alpha-SnO, tin vacancy next to a nitrogen atom occupying an oxygen lattice site (V_Sn–N_O); r2SCAN meta-GGA; lowest total energy found for defects 4.24 Å apart minus that of the nearest pair in the -3 charge state: -0.83 eV; lowest total energy found for defects 4.41 Å apart minus that of the nearest pair in the -3 charge state: -0.59 eV